Computed values

We ran r2SCAN meta-GGA on NiPtNb2 (P4/mmm, tetragonal) and found that its DOS within ~0.4 eV of E_F is 0.692 states/eV per atom.